Calculated properties

Task: estimate the result of a mean-field microkinetic model on optB88-vdW//rev-vdW-DF2 (worse than guessing on published processes) for thermal HfSi ALD on Si-terminated HfSi(210) (b < c < a) using a HfI₄/SiH₂I₂ pulse sequence (doses: 10 Pa for 2 s then 100 Pa for 10 s, with 5 s purges) (remark: this model missed its lab check; some by-products' volatility is assumed; no growth of HfSi; that may be false, as this functional puts deposition too far uphill).
Answer: net per-cycle Hf growth at 100 °C 0.00 atoms/nm², net per-cycle Si growth at 100 °C 0.00 atoms/nm², net per-cycle Hf growth at 200 °C 0.00 atoms/nm², net per-cycle Si growth at 200 °C 0.00 atoms/nm², net per-cycle Hf growth at 300 °C 0.00 atoms/nm² and net per-cycle Si growth at 300 °C 0.00 atoms/nm²